First-principles data

Mg8O2AsS5 [Cc, monoclinic], middle pair; r2SCAN+D3(BJ)-ATM; net spin moment of the cell 2 μB; largest spin moment on one atom 0.469 μB; interaction energy of the pair (negative for attraction) -0.120 eV
AlB2N3, N-site O (O_N) in a sheet, dopant: O, 8.33%; r2SCAN; net spin moment of the cell 1 μB; largest spin moment on one atom 0.028 μB
GdNbO4 [C2/c], Sn substituting for Nb, 1 in 4; BEEF-vdW; net spin moment of the cell 27 μB; largest spin moment on one atom 6.754 μB
K2CdPbO4 [P2/m], neutral K vacancy (site 2 of 2), 32-atom cell; r2SCAN; net spin moment of the cell 1 μB; largest spin moment on one atom 0.127 μB
SrAlNbO5 [C2/c, monoclinic], Nb-site Ti (Ti_Nb), substituted fraction x = 1/4; PBEsol+U; net spin moment of the cell 0.998 μB; largest spin moment on one atom 0.178 μB
CuGaW2O8 [C2/c, monoclinic], neutral Cu vacancy (V_Cu), 48-atom supercell; r2SCAN+D3(BJ); net spin moment of the cell 1 μB; largest spin moment on one atom 0.321 μB
Li5NBr2 [Immm, orthorhombic], Br-site Se (Se_Br), substituted fraction x = 1/8; LDA; net spin moment of the cell 1.003 μB; largest spin moment on one atom 0.221 μB
WMo2VS8 [P3m1], Sb substituting for S (site 4 of 8), 1 in 24; HSE12s; net spin moment of the cell 3.88 μB; largest spin moment on one atom 1.423 μB
copper molybdate-III [P-1, triclinic], Cu-site Al (Al_Cu), substituted fraction x = 1/4; PBEsol+U (remark: not the ground state); net spin moment of the cell 2 μB; largest spin moment on one atom 0.569 μB
Ge2VF8 [C2/m, monoclinic], neutral Ge self-interstitial (Ge_i), 33-atom supercell; rVV10; net spin moment of the cell 5 μB; largest spin moment on one atom 1.426 μB
Mg3Pb3P2TeO14 [P321, trigonal], O-site F (F_O) (site 3 of 3), substituted fraction x = 1/28; PBEsol; net spin moment of the cell 1 μB; largest spin moment on one atom 0.153 μB
NaSr2LaS4 [P2/m, monoclinic], neutral Na antisite on the La site (Na_La), 32-atom supercell; r2SCAN (remark: doubtful: the moment doesn't fit the electron count, so bands are partly filled on this k-mesh); net spin moment of the cell 1.718 μB; largest spin moment on one atom 0.295 μB
K2AlH5 [P4/mmm, tetragonal], neutral H vacancy (V_H) (2-fold site), 32-atom supercell; PBEsol; net spin moment of the cell 1 μB; largest spin moment on one atom 0.024 μB
BaBe2ZnB2O6F2 [P-3, trigonal], O-site N (N_O), dopant: N, 16.7%; N12; net spin moment of the cell 1 μB; largest spin moment on one atom 0.612 μB
sodium hexafluoroiridate(IV) [P-31m, trigonal], neutral Ir self-interstitial (Ir_i), 27-atom supercell; r2SCAN; net spin moment of the cell 0.000 μB; largest spin moment on one atom 0.000 μB
CaCr2HfO6 [R3, rhombohedral], neutral Cr vacancy (V_Cr) (site 2 of 2), 40-atom supercell; r2SCAN+rVV10; net spin moment of the cell 0.000 μB; largest spin moment on one atom 2.484 μB